Simulation summary

r2SCAN gives tetragonal ZrGa2 (I4_1/amd) a Zr 4d orbital occupancy per atom of 3.2, a barycentre of the filled part of the Zr 4d band referenced to the Fermi energy of -2.34 eV, a Ga 4s orbital occupancy per atom of 1.1, a barycentre of the filled part of the Ga 4s band referenced to the Fermi energy of -6.62 eV, a Ga 4p orbital occupancy per atom of 2.1 and a barycentre of the filled part of the Ga 4p band referenced to the Fermi energy of -3.41 eV.